Calculated properties

Compound	System	Theory	Remark	Quadrupole coupling C_Q of ¹⁷O [MHz]
amorphous InGaZnO4	O atom (bonded to 2 In and 1 Ga at 1.80 to 2.39 Å), undefected host, quenched structure no. 3	r2SCAN with semicore states	such values missed their lab check; a learned potential made the glass	4.35